Calculated properties

dissociation of adsorbed AlCl3 into AlCl2* and Cl* on Al-terminated ZrAl3(110) (D0₂₃ structure) | RPBE//rev-vdW-DF2 (remark: this method puts whole depositions too far uphill) | reaction energy (each species adsorbed separately): -0.08 eV
the reaction Ni(CH2CHCH2)(Cp)* → Ni(cyclo[CCHCHCHCH])(CH2CHCH2)* + H* on Al/Ni-terminated NiAl(110) precovered with 5.3 CH3 per nm², 0.94 nm² cell | harmonic transition-state theory on r2SCAN+rVV10//rev-vdW-DF2 (remark: the same calculation in rev-vdW-DF2 missed its lab check on clean surfaces' barriers; may be too fast, as any rise to the separated fragments isn't counted) | log10 of the forward rate constant in s⁻¹ (200 °C): 3.9 | log10 of the forward rate constant in s⁻¹ (300 °C): 5.4 | log10 of the forward rate constant in s⁻¹ (400 °C): 6.5 | log10 of the reaction probability per collision from the gas (300 °C, if the layer doesn't block it): -5.6